Computed values

Within r²SCAN-D4/SMD//B3LYP-D4, HF-mediated Si–O bond scission in aqueous SiF3-OGa(OH)2(H2O) (a molecular model of gallium silicate) (3 further explicit waters, etchant at 1 mol/L, associative path) (remark: this method missed its lab check; includes the metal's uptake of water; the metal may hold too few waters; forms with a further bridge, which can be much lower, were left out) is found to have a Gibbs energy of the third intermediate relative to the separated reactants (adduct, 25 °C) of -34.7 kJ/mol, a Gibbs energy of the fourth intermediate relative to the separated reactants (adduct, 25 °C) of -32.3 kJ/mol, a Gibbs energy of the fifth transition state relative to the separated reactants (Si-O breaks, 25 °C) of 0.0 kJ/mol and a Gibbs energy of the product complex relative to the separated reactants (25 °C) of -17.0 kJ/mol.
H3O⁺-assisted Si–O scission of Si(NH2)2(OH)-OSiH3 (SiON cluster model) by H3PO4 in water (3 further explicit waters, etchant at 1 mol/L, its parts already together, associative path) was studied in r²SCAN-D4/SMD//B3LYP-D4 (remark: this method missed its lab check), where its Gibbs energy of the third intermediate relative to the separated reactants (adduct, 25 °C) equals -27.6 kJ/mol, its Gibbs energy of the fourth intermediate relative to the separated reactants (adduct, 25 °C) equals -84.7 kJ/mol, its Gibbs energy of the fifth transition state relative to the separated reactants (Si-O forms, 25 °C) equals -53.5 kJ/mol, its Gibbs energy of the fifth intermediate relative to the separated reactants (adduct, 25 °C) equals -77.9 kJ/mol, its Gibbs energy of the sixth intermediate relative to the separated reactants (adduct, 25 °C) equals -79.7 kJ/mol and its Gibbs energy of the seventh intermediate relative to the separated reactants (adduct, 25 °C) equals -59.7 kJ/mol.
Within ωB97M-V/SMD//B3LYP-D4, the aqueous cleavage of the Si-Si bond of SiHF2-SiH3 (a cluster model of silicon) by HF2⁻ with NH4⁺ (3 further explicit waters, etchant at 1 mol/L, its parts already together, associative path) (remark: this method missed its lab check) is found to have a Gibbs energy of the third intermediate relative to the separated reactants (with the bond broken and a new group on the center, 25 °C) of 33.2 kJ/mol and a Gibbs energy of the product complex relative to the separated reactants (25 °C) of -144.6 kJ/mol.
Within LC-ωPBE-D3(BJ)/SMD//B3LYP-D4, the reaction of H3O⁺(aq) with the SiO2 model cluster Si(OH)F2-OSiH3 that hydrolyzes the Si–O bond (2 further explicit waters, etchant at 1 mol/L, associative path) (remark: this method missed its lab check; probably too high, as the hydronium must stay beside the bond) is found to have a Gibbs energy of the third intermediate relative to the separated reactants (adduct, 25 °C) of 69.5 kJ/mol, a Gibbs energy of the fourth transition state relative to the separated reactants (Si-O breaks, 25 °C) of 74.6 kJ/mol and a Gibbs energy of the product complex relative to the separated reactants (25 °C) of 48.0 kJ/mol.